First-principles data

Task: estimate the DFT-r2SCAN result for Cu<sub>2</sub>WO<sub>5</sub> (copper tungsten oxide) (C2/m).
Answer: maximum local magnetic moment 0.64 Bohr magnetons, saturation magnetisation μ_0M_s 0.00 T and energetic preference for ferromagnetism over the lowest-lying alternative ordering -13 meV per magnetic atom

Q: What does DFT-r2SCAN give for Al<sub>3</sub>CrO<sub>6</sub> (aluminum chromium oxide) (R3)?
A: The maximum local magnetic moment is 2.40 Bohr magnetons, the saturation magnetisation μ_0M_s is 0.00 T and the energetic preference for ferromagnetism over the lowest-lying alternative ordering is -2 meV per magnetic atom.

Q: What does DFT-r2SCAN give for Tb2Cr2C3 (C2/m) (remark: 4f moments left out)?
A: The maximum local magnetic moment is 0.77 Bohr magnetons, the saturation magnetisation μ_0M_s is 0.00 T, the absolute spin polarisation at the Fermi level is 0.00 % and the energetic preference for ferromagnetism over the lowest-lying alternative ordering is -9 meV per magnetic atom.

Task: estimate the r2SCAN+U result for CrTi<sub>2</sub>O<sub>5</sub> (chromium titanium oxide) (P-1).
Answer: maximum local magnetic moment 2.44 Bohr magnetons, saturation magnetisation μ_0M_s 0.00 T and energetic preference for ferromagnetism over the lowest-lying alternative ordering -12 meV per magnetic atom

Q: What does r2SCAN+rVV10 give for CoPdSb2 (P-3m1)?
A: The maximum local magnetic moment is 0.52 Bohr magnetons, the saturation magnetisation μ_0M_s is 0.00 T, the absolute spin polarisation at the Fermi level is 0.00 % and the energetic preference for ferromagnetism over the lowest-lying alternative ordering is -8 meV per magnetic atom.

Task: estimate the r2SCAN+U result for CaMn<sub>2</sub>O<sub>4</sub> (calcium manganese oxide) (P2<sub>1</sub>/c).
Answer: maximum local magnetic moment 3.27 Bohr magnetons, saturation magnetisation μ_0M_s 0.00 T and energetic preference for ferromagnetism over the lowest-lying alternative ordering -66.8 meV per magnetic atom
In experiments on CaMn2O4 (orthorhombic, Pbcm), the ordered moment is 3.6 μB (for Mn, 4.2 K).

Task: estimate the DFT-r2SCAN result for intermetallic MnCo<sub>3</sub>Ga<sub>4</sub> (Cm) (remark: the magnetic order is undecided).
Answer: maximum local magnetic moment 3.39 Bohr magnetons, saturation magnetisation μ_0M_s 0.83 T and absolute spin polarisation at the Fermi level 37 %

Q: What does r2SCAN+U give for MgTi2O4 (I41/a)?
A: The maximum local magnetic moment is 0.69 Bohr magnetons, the saturation magnetisation μ_0M_s is 0.00 T and the energetic preference for ferromagnetism over the lowest-lying alternative ordering is -8 meV per magnetic atom.